Zn2STe in P3m1, uniaxial [11-20] strain of +1%; MACE-MPA-0 (machine-learned potential) (remark: without LO-TO splitting); highest phonon wavenumber at q = 0 (without LO–TO splitting): 285 cm⁻¹